DFT results

Within binary-encounter-Bethe (BEB) theory on Hartree-Fock orbitals with an ωB97M-V threshold, gaseous InMe(SH) (name: methyl(sulfanyl)indium) (remark: not checked against measurements) is found to have a total electron-impact ionization cross section at 8 eV of 0.0903 Å², a total electron-impact ionization cross section at 10 eV of 0.495 Å², a total electron-impact ionization cross section at 12 eV of 1.42 Å², a total electron-impact ionization cross section at 15 eV of 2.93 Å², a total electron-impact ionization cross section at 20 eV of 5.61 Å² and a total electron-impact ionization cross section at 30 eV of 8.75 Å².

The reaction C4H11Si* + H* → C4H10 + H2Si* at a full inhibitor layer of butylsilane (bound by SiH3(nBu) + H* → SiC4H11* + H2; 2.7 per nm²) on amorphous Al2O3 with 7.2 OH per nm² (1.11 nm² cell) was studied in transition-state theory on r2SCAN+rVV10 (remark: this method missed its lab check on layers' densities and losses; one patch of a glass that a learned potential made; the loss may only thin the layer; the slab has a lower form; with estimated vibrations), where its log10 of the net rate per site in s⁻¹, ignoring competing reactions (150 °C) equals -7.1, its log10 of the net rate per site in s⁻¹, ignoring competing reactions (250 °C) equals -3.3, its log10 of the net rate per site in s⁻¹, ignoring competing reactions (350 °C) equals -0.7 and its log10 of the net rate per site in s⁻¹, ignoring competing reactions (450 °C) equals 1.2.

Within CCSD(T)//PBE0-D3(BJ), the gas-phase reaction [Pb(NH2)2]2 → 2 Pb(NH2)2 (remark: not checked against measurements) is found to have a dissociation enthalpy at 298 K of 154.3 kJ/mol.

the transformation of surface-bound Cp into surface-bound CHCHCHCHCH on W(110) was studied in optB88-vdW//rev-vdW-DF2 (remark: not checked against measurements), where its reaction energy (each species adsorbed separately) equals -0.66 eV.

a nonpolar o-phase (Pbcn) Hf0.5Zr0.5O2 (001) film with 8 layers of metal ions and vacuum on both sides (indexed on a 5.0 × 5.7 × 5.2 Å cell, Hf and Zr in alternate planes, bare) was studied in HSE06 on r2SCAN+rVV10 geometries (remark: this method missed its lab check; the k-mesh can miss a band edge), where its ionisation energy (from the bulk band edge, mean of both faces) equals 8.23 eV.

Within optB88-vdW//rev-vdW-DF2, dissociation of adsorbed SiHI3 into SiHI2* and I* on Si-terminated TaSi2(10-12) (remark: the same calculation in rev-vdW-DF2 missed its lab check) is found to have an activation barrier from the adsorbed reactant of 0.22 eV and an energy of the transition state relative to the gas-phase reactant of -0.55 eV.

Ru in place of one Si atom 1.4 Å below the Si-terminated NiSi2(111) surface was studied in rev-vdW-DF2, where its height of Ru above the clean surface's top atoms equals -1.47 Å, its displacement of Ru from the lattice site equals 0.03 Å, its distance from Ru to the nearest Ni equals 2.51 Å, its distance from Ru to the nearest Si equals 2.55 Å, its Bader charge of Ru equals -0.45 e and its largest displacement of a host atom equals 0.26 Å.

Within r2SCAN, a silicon interstitial (Si(i)) in 4H-carborundum (space group P63mc, hexagonal) (4H polytype, charge -2, C1 symmetry, local vibrational mode: the highest of 4 found about its light atoms, mostly of atoms other than the defect's Si) (remark: further local modes may be missing; may lie within the host's longitudinal optical band) is found to have a harmonic wavenumber of 976 cm-1.

Within r2SCAN, antimony-site germanium (Ge(Sb)) in aluminium antimonide (AlSb) (charge -1) is found to have a distance from Ge to Al (the 4 nearest Al) of 2.47 Å and a stretching force constant between Ge and Al (the 4 nearest Al) of 6.0 eV/Å².

Within RPBE//rev-vdW-DF2, the reaction IrF2* + H* → IrF* + HF* on Al/Ir-terminated IrAl(110) (remark: this method puts whole depositions too far uphill) is found to have a reaction energy (each species adsorbed separately) of 0.31 eV.

a vacuum-separated HfO2 (011) slab containing 8 cation planes and constructed from the non-centrosymmetric orthorhombic structure (space group Pca2_1) (polar axis c, with 1 × (O replaced by 2 F) on each face per 37 Å² cell) was studied in r2SCAN+rVV10 (remark: not checked against measurements; it may have no barrier to the lower form; only metastable), where its vacuum level at the polarization's positive face minus that at its negative face equals -1.32 eV.

Within HSE06, the fluorine–nitrogen complex (F(O)–N(O)) in indium gallium zinc oxide (InGaZnO4) (space group P2/m, monoclinic) (Ga and Zn ordered in rows, charge +1, spin 1/2, on the O site with 2 Ga and 2 Zn at a mean 2.03 Å and the O site with 3 In and 1 Zn at a mean 2.12 Å, about Cs symmetry, nucleus: Zn with 4 O at 1.94 to 2.02 Å, 2.57 Å from the atom with the most spin) (remark: the isotropic part lacks core polarization) is found to have an isotropic ⁶⁷Zn hyperfine coupling a of -14.5 MHz and an axial ⁶⁷Zn hyperfine coupling b (A∥ = a + 2b) of 1.91 MHz.